When orthorhombic Zr3InS (space group Cmcm, orthorhombic) is calculated with DFT-r2SCAN, the reflectance at 450 nm is 48 %, the reflectance at 550 nm is 50 %, the reflectance at 633 nm is 52 % and the reflectance at 650 nm is 52 %.
We ran DFT-r2SCAN on orthorhombic BaNi2N4 (space group Cmmm, orthorhombic) and found that its reflectance at 450 nm is 31 %, its reflectance at 550 nm is 40 %, its reflectance at 633 nm is 39 % and its reflectance at 650 nm is 38 %.
We ran DFT-r2SCAN on tetragonal SrAg2InS4 (space group I-42m, tetragonal) and found that its reflectance at 450 nm is 28 %, its reflectance at 550 nm is 22 %, its reflectance at 633 nm is 19 % and its reflectance at 650 nm is 19 %.
We ran DFT-r2SCAN on tetragonal Ni6AsTe2 (space group I4mm, tetragonal) and found that its reflectance at 450 nm is 41 %, its reflectance at 550 nm is 50 %, its reflectance at 633 nm is 54 % and its reflectance at 650 nm is 55 %.